{"compound": "OH adsorbed on Co(0001), with a full layer of H in fcc hollows", "system": "coverage 1.19 per nm², intact", "method": "RPBE", "remark": "at best metastable, as a reacted form is lower in r2SCAN+rVV10; a bond of the surface opens", "shortest bond from adsorbate O to surface Co [Å]": 2.04}